Compound & Symmetry & Case & Method & Remark & Result \\
\hline
SrAu3Si2 & C2/m & (100) surface, 14.6 Å film & r2SCAN+D3(BJ)-ATM+SOC & doubtful: it includes the strain energy of another functional's geometry & surface energy 1.06 J/m2 \\
(010)-oriented orthorhombic MnPt$_2$Zn$_8$ surface & Immm, no. 71 & 7.0 Å film & optB88-vdW & not the ground state; doubtful: it includes the strain energy of another functional's geometry & surface energy 1.33 J/m2 \\
Ca5ZnO6 & C2/m & (010) surface, 14.9 Å film & HISS & - & electron affinity 0.97 eV \\
(001)-oriented orthorhombic MgScNi surface & Cmcm, no. 63 & 9.4 Å film & DFT-PBEsol & - & calculated band gap 0.00 eV \\
hexagonal WTi$_2$C$_2$Si & P6$_3$/mmc, no. 194 & - & DFT (r2SCAN) & - & lattice constant a 3.079 Å; lattice constant c 17.51 Å \\
monoclinic TiCo$_2$Se$_3$ & P2$_1$/m, no. 11 & 2D slab, 1 layer & rVV10 & doubtful & density of states within about 0.2 eV of the Fermi level 0.610 states/eV per atom \\
monoclinic Cd$_2$Sn$_2$P$_3$Sb & C2, no. 5 & - & DFT (LDA) & doubtful: it includes the strain energy of another functional's geometry & formation energy -0.03 eV/atom \\
trigonal ZrIrAs & P31m, no. 157 & Ge substituting for As (next to 3 Ir and 6 Zr), 1 in 9 & DFT (r2SCAN) & - & substitution energy -0.07 eV \\